Simulation summary

Formula & Space group & Case & Functional & Remark & Result \\
\hline
bilayer of BiTeI (Te-Bi-I from the bottom) midway between AbC AcB and AbC BaC stacking & - & site order: bottom to top, uppercase = anion & r2SCAN+rVV10 & not checked against measurements & total energy minus that of the AbC AcB-stacked structure 18.58 meV per unit cell; vertical distance between the nearest atomic planes of adjacent layers 3.461 Å; electrostatic potential difference (vacuum above minus vacuum below) -791.0 mV \\
diamond(111), with one H on each top C atom & - & recoil ejection of C from the surface, outward kick perpendicular to the surface on the C atom (4 C-C surface bonds, 1.59 Å below the top atom), 0.88 nm² supercell at 0 K, one trajectory after 25.55 eV recoil & r2SCAN molecular dynamics & - & restoring force F acting on the recoiling C atom at 2.73 fs 11.56 eV/Å; restoring force F acting on the recoiling C atom at 5.81 fs 9.42 eV/Å; restoring force F acting on the recoiling C atom at 8.79 fs 12.63 eV/Å; restoring force F acting on the recoiling C atom at 13.24 fs 7.76 eV/Å; restoring force F acting on the recoiling C atom at 18.89 fs 6.66 eV/Å; restoring force F acting on the recoiling C atom at 27.67 fs 1.40 eV/Å \\
amorphous indium-zinc oxide (1:2 In:Zn) & - & In atom (with a share of the trapped electrons; neighbours O at 2.10, 2.13, 2.17 and 2.18 Å; nearest metal In at 2.91 Å; 2.94 Å from the defect) at interstitial H (charge -1; as a hydroxyl; nearest metals Zn at 2.5 Å, Zn at 2.6 Å, Zn at 2.7 Å, Zn at 2.8 Å and Zn at 2.9 Å) & LAK on r2SCAN geometries & such values missed their lab check, which had only other elements; a learned potential made the glass; it may ionize in a larger cell; metals trap two of the electrons, and in HSE06 such forms are almost never as stable as charge +1; includes a lasting rearrangement of the glass; the sign means little, as η is near 1 & ¹¹⁵In quadrupole coupling C_Q (eQV_zz/h) 110 MHz; ηQ 0.96 \\
interstitially incorporated Sn in amorphous Zr2Al2O7 & - & charge state q = +4, electron chemical potential at midgap, average over the cells' most stable sites & r²SCAN & not checked against measurements; a learned potential made the glass & solution energy with bulk tin as the reference state 1.39 eV; incorporation energy relative to an isolated Sn atom -1.74 eV \\
β-Si3N4(10-10) with 4.5 NH2 and 4.5 NH per nm² & - & intact adsorbed ZnEt2, coverage 0.76 per nm² & r2SCAN on r2SCAN+rVV10 geometries & - & E_vac(with adsorbate) − E_vac(without adsorbate) 0.20 eV \\
a single Zn adatom at an A step (with a square microfacet) of Co(0001) & - & - & RPBE & - & adsorption energy difference between the foot of the step and the terrace (step minus terrace, negative if the step is favored) -0.393 eV \\
amorphous gallium-zinc oxide (1:2 Ga:Zn) & - & H atom (neighbours Zn at 1.70 Å (which has 3 O), Ga at 1.72 Å (4 O); nearest O at 2.50 and 2.55 Å) at interstitial H (charge -1; as H on metal; nearest metals Zn at 1.7 Å, Ga at 1.7 Å, Ga at 2.7 Å, Zn at 2.8 Å and Zn at 3.1 Å) & LAK on r2SCAN geometries & such values missed their lab check, which had only other elements; a learned potential made the glass; usually not the lowest form at this charge & C_Q(²H) 0.067 MHz; ηQ 0.22 \\
S-on-O substitution near the interface between an amorphous HfO2 overlayer and a MoS2 monolayer & - & a-HfO2 side, 1.4 Å from interface 2, site with 4 Hf nearest neighbors & HISS & one site in one model; includes a wider rearrangement of the stack; not converged with the cell's size; the same calculation in HSE06 missed its lab check & effective Hubbard correlation energy U of the defect at charge +1 -0.95 eV \\
gaseous WI2 & - & name: tungsten diiodide & G0W0@ωB97X-D3(BJ)//ωB97X-D3(BJ) & not checked against measurements & vertical ionization energy from occupied level 1 (counted from the HOMO, degenerate levels as one) 7.7 eV; vertical ionization energy from occupied level 2 (counted from the HOMO, degenerate levels as one) 8.9 eV; vertical ionization energy from occupied level 3 (counted from the HOMO, degenerate levels as one) 9.0 eV; vertical ionization energy from occupied level 4 (counted from the HOMO, degenerate levels as one) 10.1 eV; vertical ionization energy from occupied level 5 (counted from the HOMO, degenerate levels as one) 10.2 eV; vertical ionization energy from occupied level 6 (counted from the HOMO, degenerate levels as one) 10.4 eV \\
BH3(a) → BH2(a) + H(a) on Rh(211) precovered with 1.7 hexafluoroacetylacetonato ligands/nm² & - & 1.78 nm² cell, hfac: hexafluoroacetylacetonate & RPBE//rev-vdW-DF2 & not checked against measurements; the layer has a lower arrangement that the search missed; the search may have missed a lower arrangement of the layer & reaction energy with each species adsorbed separately -0.19 eV \\
beta-Ga2O3 & C2/m & Ir on Ga's site, on the Ga site with 6 O neighbours at a mean 2.00 Å, net spin 1 μB at charge +1 and 0 μB at charge 0 & HSE & such values missed their lab check & free-to-bound emission linewidth at 0 K (electron capture in charge state +1) 0.52 eV \\
bare (111)-oriented iridium surface & - & ordered monolayer of the carboxylic acid C11H5F17O2 (R-COOH → RCOO* + ½ H2, R = 1H,1H,2H,2H-perfluorodecyl), surface density 2.62 molecules per nm², 1 in each cell & r2SCAN+rVV10 on rev-vdW-DF2 geometries & not checked against measurements & φ (uncoated substrate) 5.65 eV \\
amorphous phase of In-Ga-Zn-O with 5:1:6 cation stoichiometry & - & O atom (bonded to 1 In, 1 Ga and 2 Zn; to 1 In and 3 Zn without the defect; 3.34 Å from the defect) at an O vacancy (charge +2; the missing O was bonded to 4 Zn; nearest metals Zn at 2.0 Å, Zn at 2.1 Å, Zn at 2.1 Å, Zn at 2.3 Å and Ga at 3.3 Å) & LAK on r2SCAN geometries & such values missed their lab check; a learned potential made the glass; the sign means little, as η is near 1 & oxygen-17 quadrupolar coupling C_Q 2.21 MHz \\
CH3C(CH)CH2 on the (101) face of Al/Cu-terminated θ-CuAl2 & - & - & rev-vdW-DF2 & this method missed its lab check & E_f (vs. CH4(g), H2(g)) 3.51 eV \\
surface reaction Mo(HBr)(NH)Br3(ads) → Mo(NH)Br3(ads) + HBr(ads) on Mo/N-terminated β-Mo2N(001) & - & - & harmonic transition-state theory on optB88-vdW//rev-vdW-DF2 & the same calculation in rev-vdW-DF2 missed its lab check on barriers & log₁₀ of the forward rate constant kf (s⁻¹) at 200 °C 4.9; log₁₀ of the forward rate constant kf (s⁻¹) at 300 °C 6.4; log₁₀ of the forward rate constant kf (s⁻¹) at 400 °C 7.5 \\
H-terminated Si(100)-(2×1) (one H per dimer atom) & - & band of the C-C stretch of CH bonded to two C (mixed with the bend of CH bonded to two C; the highest in wavenumber of 3 such; one mode per cell) at the reacting site after the step Si-H* + CoCp2 → Si-C5H5* + CoH(C5H5), 1.2 nm² per periodic cell & r2SCAN+rVV10 & the product may have lower forms & average length of the stretching bonds 1.362 Å; Cartesian harmonic force constant k coupling the two atoms along their bond 40.1 eV/Å²; contrib. of named motion to band 75 % \\
diffusion of Te along the Rh(111)–α-Al2O3(0001) coincidence boundary, Al2O3 being Al-terminated & - & near-coincidence 3:1 cell, rotated through 30°, Al2O3 layer under -2.2% and -2.2% in-plane strain & r²SCAN & this method missed its lab check; an idealized interface; the cell's two interfaces act on each other across the thin layer & energy penalty for substitutional occupancy by Te relative to its most stable state there 0.48 eV; excess energy of the Te_Rh–V_Rh defect complex over the most favorable Te state there 0.00 eV \\
amorphous indium-gallium oxide (3:1 In:Ga) & - & O atom (bonded to 4 In at 2.15 to 2.19 Å), melt-quench model no. 6, without defects & LAK on r2SCAN geometries & such values missed their lab check; a learned potential made the glass & oxygen-17 quadrupolar coupling C_Q -2.08 MHz \\
gas-phase dissociative electron attachment e⁻ + WCl5(OtBu) → WCl4(OtBu) + Cl⁻ & - & - & PBE0-D3(BJ)//ωB97X-D3(BJ) & not checked against measurements & thermodynamic threshold energy at 0 K -1.17 eV \\
zinc monosulfide & P63mc, No. 186 & brittle cleavage parallel to the (10-10) crystallographic plane, B4 structure, cut through a 2.20 Å interplanar gap, each side ending in Zn and S atoms & PBEsol on rescaled r2SCAN geometries & not checked against measurements & ideal work of separation to form two surfaces relaxed with (1×1) periodicity 0.955 J/m²; ideal work of separation W_sep to create two unrelaxed surfaces 1.713 J/m²; rigid-block cohesive strength estimated at the separation of maximum traction in r2SCAN 13.2 GPa \\
MgZnO2 & Pmc21 & Gd on Zn's site, an ordered alloy, with the pure elements as reservoirs & HSE & the guest's 4f shell is frozen; not checked against measurements & defect formation energy at mid-gap -4.15 eV; stable charge state q at midgap EF 1 e; formation energy at the VBM for charge state +1 -6.09 eV \\
corundum (aluminum(III) oxide) & - & Ca–Zr complex (Ca_Al–Zr_Al), charge +2, spin 1, about C1 symmetry, nucleus: O with 4 Al at 1.87 to 2.19 Å and 1 O at 2.14 Å, with the most spin, mean of 2 alike & HSE & - & ¹⁷O principal hyperfine coupling constant (smallest in magnitude) 11.7 MHz; oxygen-17 hyperfine interaction tensor eigenvalue with the middle absolute value 11.8 MHz; principal component of A(¹⁷O) with the largest absolute value -110 MHz; core contribution to the ¹⁷O Fermi contact term 34.2 MHz \\
single F-for-O substitution in an amorphous oxide with cation composition In:Ga:Zn = 2:3:1 & - & O site originally coordinated by Ga (1.83 Å) and two In (2.01 and 2.33 Å) & HSE & a learned potential made the glass; not checked against measurements; one site in one model & Fermi level, counted upwards from the conduction band minimum, at which the ion takes two electrons and parts into a neutral O vacancy and a distant ion (charge +1) -0.16 eV \\
splitting of Ge(OGeH3)2(OH)-OGeH3 (GeO2 model cluster) at the Ge–O bond by H2O2 (its O–O bond remaining unbroken) under aqueous conditions & - & microsolvated by 3 extra waters, 1 mol/L etchant, associative route & ωB97M-V/C-PCM//B3LYP-D4 & this method missed its lab check; in ωB97M-V/SMD it lies below a neighboring minimum, so is no barrier from that side & Gibbs free energy of the first transition state (Ge-O bond formation and 2 H transfers) relative to the separated reactants at 25 °C 68.5 kJ/mol; Gibbs free energy of the second transition state (H transfer) relative to the separated reactants at 25 °C 49.4 kJ/mol \\